{"formula": "[Mn(C6H6O7)(H2O)3] in water", "case": "octahedral, sextet, ligand bound by 1 alcohol OH and 2 carboxyl O, protonated at carboxyl O and coordinated alcohol O; ligand, in any protonation state: citrate", "xc": "ωB97M-V/SMD//B3LYP-D4 with no outer waters", "intrinsic atomic orbital charge on Mn [e]": 1.45, "intrinsic atomic orbital charge on the citrate ligand [e]": -1.70, "mean intrinsic atomic orbital charge per water ligand [e]": 0.08, "intrinsic atomic orbital charge on the most positive H [e]": 0.435, "spin population on Mn": 4.79}